When BaAlGaO4 (space group P63) is calculated with DFT-PBEsol (remark: doubtful: the cell and its end members may not have kept one structure), the energy relative to the composition-weighted average of BaAl2O4 and BaGa2O4 in their P6322 forms is 2.552 meV/atom.

When AlBa2Ga3O8 (space group P3, No. 143) is calculated with DFT-r2SCAN (remark: doubtful: the cell and its end members may not have kept one structure), the energy relative to the composition-weighted average of BaAl2O4 and BaGa2O4 in their P6322 forms is 1.780 meV/atom.